α-cristobalite SiO2(101) with 4.9 single silanols per nm², band of the Si-O stretch of O bonded to Hf and Si (mixed with the Hf-O stretch of O bonded to Hf and Si; one mode per cell) at the reacting site before the step O-HfCl3* + HCOOH → O-HfCl2(O2CH)* + HCl (earlier: HfCl4 binds at O-H and loses Cl as HCl), 1.6 nm² cell by rev-vdW-DF2 => mean length of the stretching bonds 1.631 Å